Calculated properties

Calculations on the (110) surface plane of B2 KF (thickness t = 6.7 Å) with HLE17 yield an electron affinity of 0.95 eV.
Calculations on the (001) surface of wolframite-type NiMoO4 (P2/c) (9.7 Å film) with DFT-LDA (remark: not the ground state) yield an electron affinity of 6.62 eV.
Calculations on the (110) surface of ZnO (I4/m) (11.6 Å film) with HSE06 hybrid DFT yield an electron affinity of 3.72 eV. As measured, ZnO (P63mc) has an electron affinity of 4.2 eV (approximate value).
With HSE06@PBE, we obtain for the (010) surface plane of LaCO (C2/m, #12) (thickness t = 4.0 Å) an electron affinity of 0.81 eV.
With optB88-vdW, we obtain for the (100) surface plane of Hg3Zn2Te5 (Imm2, #44) (thickness t = 6.7 Å) an electron affinity of 3.90 eV.
With r2SCAN meta-GGA, we obtain for a neutral vacant Sn site in a sheet of Sn2HfF8 (calculated in a cell of 33 atoms) an electron affinity of 2.85 eV.
With r2SCAN meta-GGA, we obtain for the (010) surface of MgInBr3 (Pnma) (7.8 Å film) an electron affinity of 2.88 eV.
Calculations on the (100) surface plane of AgBiF4 (I4_1md, #109) (thickness t = 11.5 Å) with DFT-LDA yield an electron affinity of 4.05 eV.
Calculations on the (100) surface plane of MgPb2SSe2 (Imm2, #44) (thickness t = 10.2 Å) with r2SCAN meta-GGA yield an electron affinity of 3.76 eV.
Calculations on an ultrathin sheet of NaAlP2Se6 with PBEsol+D3(BJ) yield an electron affinity of 4.02 eV.
With HSEsol, we obtain for a film, in (11-20) orientation, of NaAcTe2 (thickness ≈ 9 Å, indexed as {110} in the underlying cubic cell, Bi substituted for the outermost Ac) an electron affinity of 3.81 eV.
Calculations on an ultrathin sheet of PtSSe (Cm, #8) (2 ML) with HISS (remark: doubtful: this k-mesh is coarse for a metal) yield an electron affinity of 4.65 eV.